Simulation summary

[PET-OMAD-S (machine-learned potential)] Sr2AuSb (space group #123): compression modulus = 41 GPa
[DFT-PBEsol] Zr2NbCo2 (space group #71): compression modulus = 166 GPa
[DFT-HSE06] YIr2Sn (space group I4/mmm): compression modulus = 178 GPa
[PET-OMat-S (machine-learned potential)] LaPdSb (space group F-43m): compression modulus = 75 GPa
[MACE-MPA-0 (machine-learned potential)] CoCuAl2 (space group #44) (remark: doubtful: it relaxed to a cell whose proportions differ from the given one's by over 8%): compression modulus = 154 GPa
[DFT-PBEsol] InAl2B2N5 (space group #44): compression modulus = 231 GPa
[PBE0+SOC] BaO3 (space group #41): compression modulus = 49 GPa
[DFT-PBEsol] RePt3 (space group I4/mmm): compression modulus = 329 GPa
[rigid-ion Morse (force field)] SrCoO2 (space group #152): compression modulus = 78 GPa
[DFT-PBEsol] MgCd3STe3 (space group #160): compression modulus = 43 GPa
[PET-MAD-S 1.6 (machine-learned potential)] CsRbCdZnF6 (space group F-43m): compression modulus = 70 GPa
[DFT-PBEsol] HfNiCuIn (space group #216): compression modulus = 151 GPa
[DFT-PBEsol] KNaCu2Te2 (space group #164): compression modulus = 34 GPa
[PET-MAD-S 1.6 (machine-learned potential)] YCu3Si2 (space group Cmmm): compression modulus = 125 GPa
[PET-OMat-S (machine-learned potential)] In2Al2As3Sb (space group Pmm2): compression modulus = 53 GPa
[DFT (LDA)] Y2Se3 (space group C2/m): compression modulus = 48 GPa
[MACE-MPA-0+D3(BJ) (machine-learned potential)] Sr2La2O2S3 (space group #12): compression modulus = 48 GPa
[DFT-PBEsol] LaAu2Zn3 (space group #191): compression modulus = 104 GPa
[DFT-PBEsol] Sc5Y3N8 (space group #166): compression modulus = 193 GPa
[SevenNet-0 (machine-learned potential)] CsTlIn2Cl4 (space group #10): compression modulus = 22 GPa
[DFT-HSE06] Y2ZnPt3 (space group #166): compression modulus = 145 GPa
[DFT-PBEsol] Hf6C2O (space group #162): compression modulus = 175 GPa
[PET-MAD-S 1.6 (machine-learned potential)] Zn4Cd2Te5Se (space group Cm): compression modulus = 45 GPa
[DFT-PBEsol] WVCSi (space group #25): compression modulus = 239 GPa